Simulation summary

Within SevenNet-l3i5 (machine-learned potential), SrRuPb2O6 (P2_1/c) is found to have an atomic volume of 15.4 Å^3/atom. Within DFT-HSE06, the In6P5As(100) surface (C2) (6.3 Å thick film) is found to have an ionization potential of 5.52 eV. Within DFT-HSE06, the Li2CaAg2As2(10-11) surface (R-3m) (7.5 Å thick film) is found to have an ionization potential of 3.70 eV. the K2TiBr4I2(001) surface (C2/m) (12.5 Å thick film) was studied in HSE12, where its ionization potential equals 6.91 eV. Within EAM (force field), Pt4NiAg (P4/mmm) is found to have an atomic volume of 14.4 Å^3/atom. SO3 (P2_1/c) was studied in HSE06+D3(BJ), where its theoretical largest gap near E_F equals 7.438 eV and its theoretical energy separation between the highest filled and lowest empty states equals 7.438 eV. Within r²SCAN+D3(BJ), a sheet of ZrWMoS6 (Cm) (2L) (remark: doubtful) is found to have an E_vac − E_CBM of 5.93 eV. Within DFT-PBEsol, a neutral Mo vacancy defect (site 4 of 4) in TaMo3 (P4/mmm) (simulation box of 32 atoms) is found to have a DOS within ~0.4 eV of E_F of 0.635 states/eV per atom.